Compound; Space group; System; Functional; Remark; Result
monoclinic HfO2; P21/c; Li on Hf's site, net spin 3 μB at charge +2 and 2 μB at charge +1; HISS; "the same atoms are lower as another defect; the spin is unsure; the host also self-traps holes; from an extrapolated curve; such barriers missed their lab check, and real ones can be far lower"; "classical hole trapping barrier from configuration-coordinate potential energy curves, defect charge +1 before capture 0.07 eV; non-radiative hole-capture barrier by Marcus theory, starting from charge state +1 0.07 eV"
Si (silicon); -; H-Ge pair (H_i–Ge_Si), spin magnetic moments of 0 and 1 μB in charge states +1 and 0, respectively; DFT (r2SCAN); "one charge is never the lowest (negative U); from an extrapolated curve; such barriers missed their lab check, and real ones can be far lower"; classical electron capture barrier at charge +1 from the configuration coordinate diagram 0.21 eV